CdBe5Se6 (cadmium beryllium selenide) [P-4m2], carriers: holes; PBEsol, with HSE06's band energies; hole mobility from full matrix elements, along the best axis 61 cm²/(V s); hole mobility in the basal plane, where the crystal is tetragonal, trigonal or hexagonal 61 cm²/(V s); hole mobility along c, where the crystal is tetragonal, trigonal or hexagonal 43 cm²/(V s); weighted hole mobility, the mobility times the density-of-states mass to the power 3/2 39 cm²/(V s); momentum relaxation time of holes 31 fs; size of the Seebeck coefficient with 10¹⁸ holes per cm³, by that model 440 μV/K